Calculated properties

crystal  case  functional  remark  surface energy per unit area [J m⁻²]
(100) surface of body-centred tetragonal (P42/mnm) AlN  μ_H2O − E_H2O(gas) = -1.5 eV at 0 K, lowest-energy termination among those considered  r2SCAN+rVV10  this method missed its lab check  0.34